CsBaP [F-43m]; SCAN; formation energy -0.70 eV per atom
monoclinic sodium carbonate (Na₂CO₃) [P2₁/m]; DFT-PBEsol; formation energy -1.76 eV per atom; vs observed: Na2CO3 (C2/m): formation enthalpy = -1131 kJ/mol (298 K)
cubic perovskite barium metasilicate; RPA@r2SCAN; formation energy -2.80 eV per atom; vs observed: BaSiO3 (P212121): formation enthalpy = -1623.6 kJ/mol (298 K)
MgSc2HfO [P4/mmm]; DFT-PBEsol; formation energy -1.18 eV per atom
trigonal MgHg₅Se₂Te₄ [P3m1]; DFT-PBEsol; formation energy -0.28 eV per atom
monoclinic SnTeS₄ [P2/m]; RPA@r2SCAN; formation energy -0.26 eV per atom
Nb2S2SeTe, sheet; PET-OMAD-S (machine-learned potential); formation energy -0.88 eV per atom
tetragonal Fe₅PtPdNi₃ intermetallic [P4mm]; DFT-PBEsol; formation energy -0.04 eV per atom